Calculated properties

Within HSE06, the (11-20) surface of Ba2AuN in R-3m (6.0 Å film) is found to have a calculated electronic band gap of 0.97 eV.